Calculated properties

r2SCAN+D3(BJ)-ATM run on ZnBaBO3F [P-6], +3% biaxial strain parallel to (11-20) finished: lowest zone-center optical phonon frequency (negative if imaginary) = 104.8 cm^-1, ε∞ (isotropic average) = 2.873, orientationally averaged refractive index in the long-wavelength limit = 1.695
optPBE-vdW run on Ag2GaAlSe4 [I-42m] finished: lowest zone-center optical phonon frequency (negative if imaginary) = 33.64 cm^-1
Hartree-Fock run on scandium niobate [Pnc2] finished: lowest zone-center optical phonon frequency (negative if imaginary) = 183.9 cm^-1
DFT-PBEsol run on MoYN3 [Ama2], -0.75% biaxial strain parallel to (010) finished: lowest zone-center optical phonon frequency (negative if imaginary) = 80.97 cm^-1, ε∞ (isotropic average) = 8.549, orientationally averaged refractive index in the long-wavelength limit = 2.924
DFT-r2SCAN run on ordered Mg0.75Hg0.25Se [P-43m] finished: lowest zone-center optical phonon frequency (negative if imaginary) = 40.87 cm^-1, lattice thermal conductivity (κxx + κyy + κzz)/3 at 300 K = 3.545 W/(m K), direction-averaged lattice contribution to the thermal conductivity at 300 K with every element isotopically pure = 3.653 W/(m K)
DFT-r2SCAN run on Fe2CaBa3O9 [P-3m1] finished: lowest zone-center optical phonon frequency (negative if imaginary) = -236.9 cm^-1
MACE-MPA-0 (machine-learned potential) run on Ag2CuIn [Pmm2] (remark: doubtful: it relaxed to a cell whose proportions differ from the given one's by over 8%) finished: lowest zone-center optical phonon frequency (negative if imaginary) = 80.83 cm^-1
DFT-r2SCAN run on GaAl3N4 [C2/m], -3% biaxial strain in the (001) plane finished: lowest zone-center optical phonon frequency (negative if imaginary) = 231.3 cm^-1, direction-averaged lattice contribution to the thermal conductivity at 300 K with every element isotopically pure = 34.00 W/(m K)
PET-OMat-S (machine-learned potential) run on PbZnAg2S4 [I-4], -1% biaxial strain parallel to (001) finished: lowest zone-center optical phonon frequency (negative if imaginary) = 31.31 cm^-1
DFT-r2SCAN run on AlLuY2S6 [R3], lattice parameters set to Y2ScAlS6 values finished: lowest zone-center optical phonon frequency (negative if imaginary) = 89.40 cm^-1, ε∞ (isotropic average) = 6.097, orientationally averaged refractive index in the long-wavelength limit = 2.469, birefringence (ne − no) = -0.022
DFT-PBEsol run on Mg4Se3Te [Cm] finished: lowest zone-center optical phonon frequency (negative if imaginary) = 44.52 cm^-1, ε∞ (isotropic average) = 5.030, orientationally averaged refractive index in the long-wavelength limit = 2.243
DFT-PBEsol run on HgAg2Cl2Br2 [C2] finished: lowest zone-center optical phonon frequency (negative if imaginary) = 20.57 cm^-1
DFT-r2SCAN run on tetragonal LaVO4 [I41/amd] finished: lowest zone-center optical phonon frequency (negative if imaginary) = 83.55 cm^-1
DFT-r2SCAN run on ordered GaAs0.6Sb0.4 [R3m] finished: lowest zone-center optical phonon frequency (negative if imaginary) = 37.84 cm^-1, lattice thermal conductivity (κxx + κyy + κzz)/3 at 300 K = 21.10 W/(m K), lattice thermal conductivity perpendicular to the c axis at 300 K = 23.67 W/(m K), direction-averaged lattice contribution to the thermal conductivity at 300 K with every element isotopically pure = 21.58 W/(m K)
HSEsol run on AuCu4In [F-43m] finished: lowest zone-center optical phonon frequency (negative if imaginary) = 67.07 cm^-1
DFT-PBEsol run on SrLiNaBr4 [Cm], at 1 GPa finished: lowest zone-center optical phonon frequency (negative if imaginary) = 31.75 cm^-1